Computed values

Q: What does PBEsol give for Sb replacing Si (Sb_Si) (site 1 of 2) in ordered Sn0.5Ge1.5SiN4 (Pm, monoclinic) (sublattice concentration 1/4)?
A: The lattice constant a is 8.012 angstrom, the cell parameter along the b axis is 3.155 angstrom, the c-axis lattice parameter is 8.218 angstrom, the mean dopant-site bond length (CN = 4) is 2.041 angstrom and the atomic volume change ΔΩ/Ω_0 is 3.861 %.

Task: estimate the PBEsol result for Hg substituting for Ga in a sheet of GaSe (under -1% of biaxial strain in its plane, 5.56% Hg).
Answer: height difference Δz between the highest and lowest atoms 4.924 angstrom, mean dopant-site bond length (CN = 4) 2.611 angstrom and relative variation of the area per atom 0.000 %

Q: What does r²SCAN give for a neutral Hf vacancy in HfZrC2 (R-3m) (28-atom cell)?
A: The mean outward relaxation of the nearest neighbours around the defect is 0.133 angstrom and the max. displacement of host atoms is 0.134 angstrom.

Task: estimate the PBE+rVV10L+U result for a neutral Fe antisite on the Bi site (Fe_Bi) in rhombohedral BiFeO3 (R3c, rhombohedral) (periodic cell with 30 atoms).
Answer: total spin magnetic moment of the cell 5 μB and maximum local spin moment 4.299 μB

Task: estimate the PBE result for the (001) surface of Pd2TeS3 (P21) (6.2 Å film) (remark: doubtful: the cells may differ in a second way, such as a distortion that only some of them made, so their differences needn't come from the stated change).
Answer: surface energy σ -0.1 J/m²

Q: What does PBEsol give for a (11-20) film of VSe (about 7 Å thick, with S for the outermost Se)?
A: The WF is 4.5 eV.

Q: What does PBEsol give for PtCo2Si6 (Immm, orthorhombic)?
A: The lattice constant a is 3.813 angstrom, the cell parameter along the b axis is 5.594 angstrom, the c-axis lattice parameter is 11.43 angstrom, the density is 6.561 g/cm^3, the mean nearest-neighbour (NN) spacing is 2.324 angstrom and the shortest nearest-neighbor distance is 2.298 angstrom.

Task: estimate the r²SCAN result for the (001) surface of GeSiO4 (P21/c) (9.4 Å film) (remark: doubtful: it includes the strain energy of another functional's geometry).
Answer: surface energy σ 1.8 J/m²

Q: What does PBEsol give for Ru2GaP(100) (P2_1, monoclinic) (4.7 Å thick)?
A: The E_vac − E_CBM is 4.7 eV.

Q: What does PBEsol give for HfSn2 (P6_222, hexagonal)?
A: The density of states N(E) averaged over approximately E_F ± 0.4 eV is 0.410 states/eV per atom.

Task: estimate the PBE result for YScCo4B4 (P4/mmm).
Answer: density of states N(E) averaged over approximately E_F ± 0.4 eV 0.455 states/eV per atom

Task: estimate the PBEsol result for cubic BN (remark: doubtful: it includes the strain energy of another functional's geometry).
Answer: E_f -1.4 eV per atom
Experimentally, it has a formation enthalpy of -266.1 kJ/mol (cubic (c-BN), 298 K).

Q: What does rVV10 give for rock-salt ScC(001) (Fm-3m, cubic) (4.6 Å thick)?
A: The WF is 4.7 eV.

Task: estimate the PBEsol result for the (0001) surface plane of geikielite (MgTiO3) (R-3, rhombohedral) (13.9 Å thick).
Answer: mean nearest-neighbour (NN) spacing 1.892 angstrom, distance between the top and bottom atomic planes of the slab 11.95 angstrom and shortest nearest-neighbor distance 1.839 angstrom

Task: estimate the PW91 result for MoPb2(0001) (P6_222, hexagonal) (10.1 Å thick) (remark: doubtful: it includes the strain energy of another functional's geometry).
Answer: surface energy σ -0.2 J/m²

Q: What does PBEsol give for NbMo2(100) (Fmmm, orthorhombic) (4.8 Å thick)?
A: The WF is 4.0 eV.